DFT results

Within r2SCAN+rVV10 with independent particles and HSE06's gap, at long wavelengths, orthorhombic LaInO3 (space group Pnma) is found to have a static birefringence Δn (IPA) of 0.030 and a long-wavelength refractive index (IPA) of 2.05.
LiMgAlMo3O12 (space group P-1) was studied in r2SCAN with independent particles and HSE06's gap, at long wavelengths, where its static birefringence Δn (IPA) equals 0.035 and its long-wavelength refractive index (IPA) equals 1.89.